| formula | symmetry | functional | remark | formation enthalpy [eV/atom] |
|---|---|---|---|---|
| orthorhombic hafnium germanate (HfGeO₄) | Cmmm, #65 | r2SCAN+D3(BJ) | - | -2.75 |
| hexagonal TaVC₂ | P6̄m2, #187 | RPBE | - | -0.41 |
| trigonal NbSi₅C₆ | P3m1, #156 | SevenNet-0 (machine-learned potential) | - | -0.21 |
| CaRuO3 | Cmcm | r²SCAN | doubtful: it includes the strain energy of another functional's geometry | -2.01 |